Computed values

crystal & system & method & remark & initial-state Ga 1s core-level shift (CLS) from the mean Ga binding energy in the defect-free film [eV] & initial-state contribution to the Ga 1s binding energy shift, referenced to the same atom with no defect present [eV] \\
\hline
low-density amorphous structure of InGaZnO₄ at 4.75 grams per cubic centimetre & Ga atom (bonded to 5 O; to 4 O without the defect; 3.33 Å from the defect) at interstitial H (charge -1; as a hydroxyl; nearest metals Zn at 2.5 Å, In at 2.9 Å, Ga at 3.3 Å, Ga at 3.4 Å and Zn at 3.6 Å) & r2SCAN & not checked against measurements; a learned potential made the glass; it may ionize in a larger cell; metals trap two of the electrons, and in HSE06 such forms are almost never as stable as charge +1; without the cell's charged background, about 0.2 eV higher per unit of positive charge; with the core hole its sign may differ & -0.34 & -0.32 \\